Simulation summary

clean AlAs(110) surface, neutral Bi atom on As's site, surface cell area 1.36 nm² | rev-vdW-DF2//r2SCAN+rVV10 (remark: r2SCAN+rVV10 missed its lab check) | segregation energy from the sixth atomic layer to the top atomic layer (negative if favourable) -0.88 eV | segregation energy from the sixth atomic layer to the second atomic layer (negative if favourable) -0.14 eV | segregation energy from the sixth atomic layer to the third atomic layer (negative if favourable) -0.14 eV | segregation energy from the sixth atomic layer to the fourth atomic layer (negative if favourable) -0.02 eV
gas-phase dissociative ionization e⁻ + Zr(GeH3)(NMe2)3 → Zr(NMe2)3 + GeH3⁺ + 2 e⁻ | ωB97M-V//ωB97X-D3(BJ) (remark: not checked against measurements) | thermochemical threshold energy at 0 K 10.82 eV
the reaction Ru(EtCp)* → Ru(cyclo[C(CH2CH2)CHCHCHCH])* + H* on Al/Ru-terminated RuAl(110) | harmonic transition-state theory on optB88-vdW//rev-vdW-DF2 (remark: the same calculation in rev-vdW-DF2 missed its lab check on barriers) | log10 of the forward rate constant in s⁻¹ (200 °C) 5.6 | log10 of the forward rate constant in s⁻¹ (300 °C) 6.8 | log10 of the forward rate constant in s⁻¹ (400 °C) 7.6 | log10 of the backward rate constant in s⁻¹ (300 °C, per site at unit coverages) 8.7
hydroxylated α-Al2O3(0001), with 15.3 bridging OH per nm², ordered monolayer of the aminosilane C10H12F5NSi (O-H* + R-SiMe2(NMe2) → O-SiMe2R* + HNMe2, R = pentafluorophenyl), 3.41 molecules per nm², 2 per cell | BEEF-vdW on rev-vdW-DF2 geometries (remark: not checked against measurements; includes a rearrangement of the surface) | reaction energy per molecule (from the uncoated surface and the gas, negative if favourable) 1.56 eV